DFT results

Calculations on Cu2S (P21) with r2SCAN+rVV10 yield an incompressibility of 104 GPa. With r²SCAN, we obtain for La3Y2Hf5N10 (R-3m) an incompressibility of 201 GPa. With r²SCAN, we obtain for CaCeSc4Nb6O24 (P-1) an incompressibility of 148 GPa. With r²SCAN, we obtain for NiB (P4_2/nmc) an incompressibility of 277 GPa. Calculations on LiLa2FeO6 (Pmna) with r2SCAN+U yield an incompressibility of 130 GPa. Calculations on Hf2ZrTa2Fe2Os5Ir3Al5 (C2) with r²SCAN yield an incompressibility of 246 GPa. With r²SCAN, we obtain for Ba6Mg19Al4 (F-43m) an incompressibility of 25 GPa. With r²SCAN, we obtain for Re7CN2 (P6_3/mmc) an incompressibility of 416 GPa. With r²SCAN, we obtain for Rb2MgBr2Cl2 (I4/mmm) an incompressibility of 20 GPa. With r2SCAN+rVV10, we obtain for Ga7As3O18 (P-1) an incompressibility of 140 GPa. Calculations on ZnGa2SnN4 (Pmn2_1) with r²SCAN yield an incompressibility of 173 GPa. Calculations on LiIn2AsSe2 (I-4m2) with r2SCAN+rVV10 yield an incompressibility of 42 GPa.